First-principles data

According to optB88-vdW, monoclinic Ge3C2 [Cm, no. 8] (+1.5% biaxial strain parallel to (001)) has a N(E) within ~0.2 eV of EF of 0.224 states/eV per atom.
According to PBE, cubic AlSb [F-43m, no. 216] has a calculated VBM–CBM gap of 1.22 eV. When it is measured, the band gap is 1.63 eV (300 K).
According to PET-OMAD-S (machine-learned potential), rhombohedral Ti2CN [R-3m, no. 166] (+1% biaxial strain parallel to (0001)) has a strain energy of 3.103 meV per atom and an average in-plane stress (tensile positive) of 5.087 GPa.
According to SevenNet-0 (machine-learned potential), YLuO3 [P-3m1] has an elastic constant C44 of 75.17 GPa.
At the MACE-MPA-0 (machine-learned potential) level, tetragonal Fe6PtCo [P4/mmm, no. 123] (+3% biaxial strain parallel to (110)) shows a strain energy of 15.30 meV per atom and an average in-plane stress (tensile positive) of 6.649 GPa.
According to PBEsol, tetragonal PbGeC2 [P-4m2, no. 115] (-1% [110] uniaxial strain) has an atomic volume of 14.7 Å3/atom.
At the PBE level, half-Heusler ScNiBi shows a lowest optical-branch frequency at the BZ center (negative for an imaginary mode) of 170.7 1/cm.
According to HSE06@PBE, HfSn3O6 [P4/mmm] (at 6 GPa) has a calculated VBM–CBM gap of 2.80 eV.